First-principles data

## distorted, bare (100) slab of cubic TaN, N atom (bonded to 2 C and Hf, and to Ta of the surface; N-C 1.47 Å, N-Hf 2.29 Å, N-surface Ta 2.30 Å; one of 2 alike) of intact adsorbed Hf(NMe2)4, at a coverage of 0.65/nm²
r2SCAN ΔSCF on r2SCAN+rVV10 geometries results
remark: not checked against measurements; the thin slab distorts; the surface is metastable, as it has a lower form; the slab is probably too thin, so it may be 0.4 eV off; the hole is probably overscreened in this small cell
BE(N 1s) + Φ(adsorbate-free surface) − BE(N 1s, N bonded to 2 C and Hf in Hf(NMe2)4 gas): -0.44 eV
final-state (screening) part of the N 1s shift (relative to N bonded to 2 C and Hf in gaseous Hf(NMe2)4, after adding the adsorbate-free surface's work function): -1.90 eV

## rutile GeO2 [P42/mnm], S migration by the vacancy mechanism, path: the lowest for long-range travel within one plane, on O's site, paired with a vacancy of O, charge +2
PBEsol results
remark: a rival form or path lies close; not checked against measurements
migration volume ΔVm = ∂Em/∂P: 2.7 Å3
biaxial strain sensitivity of the activation energy for migration, (001) plane, tension positive: -36 meV/%
(∂Em/∂ε)_min over orientations, uniaxial stress along [100], tension positive: -33 meV/%
(∂Em/∂ε)_max over orientations, uniaxial stress along [100], tension positive: 15 meV/%

## hexagonal La₂O₃ [P-3m1, no. 164], hafnium–vacancy defect pair (Hf_La–V_La), q = -2, 4-fold coordinated O site, host O–La bond lengths 2.37–2.45 Å
r2SCAN results
remark: such values missed their lab check
O 1s binding energy shift relative to defect-free bulk in the initial-state approximation (single atom 5.3 Å from the defect centre): -0.54 eV

## Al/Cu-terminated η2-CuAl(001) (axes b < c < a) with adsorbed cyclo[CH₂CH₂CHCHCHCHCHCH]
detailed balance with unit sticking on RPBE//rev-vdW-DF2 results
remark: the same calculation in rev-vdW-DF2 missed its lab check on binding energies
log10 k_des (s⁻¹) at 200 °C: 3.8
log10 k_des (s⁻¹) at 300 °C: 6.4
log10 k_des (s⁻¹) at 400 °C: 8.1

## reaction 13/3 Al(CH3CH(CH2)CH3)3(g) + [RuCl2(CO)3]2(g) → Ru2Al3(s) + 4/3 AlCl3(g) + 13 CH3C(CH2)CH3(g) + 6 CO(g) + 13/2 H2(g)
optB88-vdW//rev-vdW-DF2 results
remark: this method missed its lab check, putting depositions too far uphill
electronic energy of reaction: 8.36 eV
Gibbs free energy change at 200 °C for gaseous reactants and products each at 1 bar: -8.96 eV
Gibbs free energy change at 300 °C for gaseous reactants and products each at 1 bar: -12.09 eV
Gibbs free energy change at 400 °C for gaseous reactants and products each at 1 bar: -15.21 eV

## amorphous In-Zn oxide (In:Zn = 5:1), O atom (neighbours In at 2.08 Å (which has 5 O), In at 2.12 Å (5 O), In at 2.24 Å (6 O), In at 2.27 Å (6 O); 3.43 Å from the defect) at an O vacancy (charge +2; the missing O was bonded to 4 In; nearest metals In at 2.3 Å, In at 2.5 Å, In at 2.6 Å, In at 2.7 Å and Zn at 3.2 Å)
r2SCAN with a full core hole results
remark: such values missed their lab check; a learned potential made the glass
O K-edge absorption onset shift relative to the same atom without the defect: -0.41 eV
centre-of-gravity shift of the O K-edge absorption spectrum with respect to the same atom in the defect-free cell: 0.48 eV

## third transition state in the aqueous cleavage of the Si-Si bond of SiH3-SiH3 (a cluster model of silicon) by OH⁻, 1 further explicit water, etchant at 1 mol/L, associative path; at this point: H transfer
ωB97M-V/SMD//B3LYP-D4 results
central Si atomic charge (IAO): 1.01 e
IAO atomic charge on the departing Si atom: -0.05 e

## aqueous conversion of [Pb(C2H4NO2)(OH)(H2O)] (distorted seesaw, singlet, ligand bound by 1 amine N and 1 carboxyl O) to [Pb(C2H4NO2)(OH)] (trigonal pyramidal, singlet, ligand bound by 1 amine N and 1 carboxyl O), balanced by liquid water; ligand, in any protonation state: glycinate
PBE0-D3(BJ)/SMD//B3LYP-D4 with no outer waters results
remark: not checked against measurements
standard ΔG at 25 °C: -5.0 kJ/mol

## amorphous multicomponent oxide with In, Ga and Zn cations in a mole ratio of 5:1:3, O atom (bonded to 2 In and 2 Zn; 3.65 Å from the defect) at an O vacancy with one H 3.8 Å away (charge -1; as H on metal; the missing O was bonded to 1 Ga and 2 Zn; the metals nearest to the vacant site are In at 1.6 Å, In at 1.8 Å, Zn at 1.9 Å, Zn at 3.5 Å and In at 3.6 Å)
r2SCAN results
remark: not checked against measurements; a learned potential made the glass; it may ionize in a larger cell; metals trap two of the electrons, and in HSE06 such forms are almost never as stable as charge +1; without the cell's charged background, about 0.2 eV higher per unit of positive charge; with the core hole its sign may differ
initial-state O 1s core-level binding energy shift relative to the O average in the defect-free film: -0.26 eV
initial-state contribution to the O 1s binding energy shift, referenced to the same atom with no defect present: -0.07 eV

## bare Co(0001), Cl atom (bonded to 3 Co of the surface; one of 2 alike) of the adsorbed product of the step SiH2Cl* → SiH2* + Cl* (earlier: SiH2Cl2 dissociates at its bond to Cl), coverage 1.19 per nm²
r2SCAN+rVV10 results
remark: the product may have lower forms
shortest Cl(adsorbate)–Co(surface) bond length: 2.30 Å
d_max(Cl–Co_surf): 2.38 Å
vertical distance above the highest heavy atom of the adsorbate-free surface: 1.9 Å

## perovskite SrHfO₃:Ce (1 Ce_Hf per 8 f.u.), equilibrium P-1 lattice, pseudocubic axes a, b, c from shortest to longest
PBEsol on r2SCAN+rVV10 geometries results
remark: this method missed its lab check
ion-clamped dielectric constant in the a direction: 4.54
b-axis optical permittivity: 4.57
ε∞ along c: 4.57

## glassy Ga₂O₃, O atom (bonded to 3 Ga at 1.86 to 1.93 Å), quenched sample no. 8, free of defects
HSE06 on r2SCAN geometries results
remark: such values missed their lab check; a learned potential made the glass
C_Q (e²qQ/h) of ¹⁷O: 6.33 MHz

## the gas-phase ligand exchange SiH3N(CH3)2 + SiCl(CH3)3 → SiH2ClN(CH3)2 + SiH(CH3)3
ωB97M-V//ωB97X-D3(BJ) results
remark: not checked against measurements
ΔH‡ (298 K, singlet path, vs. separated reactants): 158.2 kJ/mol

## pristine copper (110) substrate, Si atom (in ClH2Si; bonded to 2 H and Cl, and to 5 Cu of the surface) of the adsorbed product of the step SiH2Cl2 → SiH2Cl* + Cl*, at a coverage of 0.93/nm²
PBEsol ΔSCF on r2SCAN+rVV10 geometries results
remark: its lab check passed, but had no case like this; the product may have lower forms
Si 2p3/2 core-level binding energy (CLBE, Fermi-level reference, aligned to one measured peak): 100.70 eV

## amorphous InGaZnO₄ with a low mass density of 4.75 g cm⁻³, O atom (of those within 4 Å) whose 1s level changes most at an O vacancy holding one H (charge +1)
HSE06 ΔSCF on r2SCAN geometries results
remark: not checked against measurements; a learned potential made the glass; without the cell's charged background, about 0.2 eV higher per unit of positive charge; some sites include a lasting rearrangement of the glass
average O 1s chemical shift from the mean oxygen binding energy in the defect-free film (24 sites): 0.29 eV
shift in O 1s core-electron binding energy (ΔCEBE) from the O average of the film without defects, minimum of 24 sites: -0.31 eV
O 1s core-level shift (CLS) from the mean O 1s BE of the defect-free film, maximum across 24 sites: 0.87 eV

## Ruddlesden-Popper phase Ba₄Ti₃O₁₀, (001) film at +2% in-plane biaxial strain, SG Fmm2, lattice vectors along the undistorted RP cell, a ≤ b
PBEsol results
remark: not checked against measurements
mean polar off-centring of titanium along the a axis: 0.148 Å
polar displacement parallel to b averaged over titanium sites: 0.148 Å
mean Ti polar displacement along the c axis: 0.000 Å